First-principles data

We ran MACE-MPA-0 (machine-learned potential) on CaSb2SnO6 (No. 146) and found that its lowest optical phonon at the zone centre (negative if imaginary) is 50.55 cm⁻¹.
We ran r2SCAN on Ga2BP3 (No. 36) (uniaxially strained by -0.75% along [010]) and found that its lowest optical phonon at the zone centre (negative if imaginary) is 103.6 cm⁻¹, its mean electronic relative permittivity is 9.730 and its long-wavelength refractive index (mean over directions) is 3.119.
When Al2SiTe (No. 122) (+0.75% shear deformation between [001] and [100]) is calculated with r2SCAN, the lowest optical phonon at the zone centre (negative if imaginary) is 81.07 cm⁻¹.
We ran r2SCAN on Y3Zn2CdIn6 (No. 12) (under uniaxial strain of +2% in the [010] direction, other dimensions fixed) and found that its lowest optical phonon at the zone centre (negative if imaginary) is 43.04 cm⁻¹.
When Eu2HfZrP4 (No. 10) is calculated with PBEsol (remark: not the ground state), the lowest optical phonon at the zone centre (negative if imaginary) is 95.42 cm⁻¹.
We ran PET-OMAD-S (machine-learned potential) on La2GeSi (No. 38) and found that its lowest optical phonon at the zone centre (negative if imaginary) is 90.30 cm⁻¹.
When V2B3 (No. 63) (uniaxially strained by +2% along [100]) is calculated with PBEsol, the lowest optical phonon at the zone centre (negative if imaginary) is 189.9 cm⁻¹.
When WP2 (Cmc21) (-1% biaxial strain in the (001) plane) is calculated with r2SCAN, the lowest optical phonon at the zone centre (negative if imaginary) is 166.1 cm⁻¹.